First-principles data

| compound | symmetry | system | theory | result |
|---|---|---|---|---|
| AsTeSe | No. 12 | - | r2SCAN+rVV10 | magnetic moment 0.00 μB/atom |
| Be3GePN5 (120) surface | No. 33 | - | DFT (r2SCAN) | surface energy 1.84 J/m2 |
| Fe6GeAs | No. 187 | - | DFT (r2SCAN) | volume 12.5 Å³/atom |
| WRe2Fe2CoP3 | Pnma | (101) surface | DFT (r2SCAN) | work function 4.68 eV |
| Y2Rh6Si | No. 225 | - | DFT (r2SCAN) | calculated band gap 0.00 eV |
| Ca6PbSiO2 | No. 225 | - | DFT (r2SCAN) | magnetic moment 0.00 μB/atom |
| Sc15Co16Ni17 | No. 216 | - | DFT (r2SCAN) | formation energy -0.35 eV/atom |
| BiFe(BO3)2 | R-3 | - | hybrid DFT (HSE06) | calculated band gap 3.18 eV |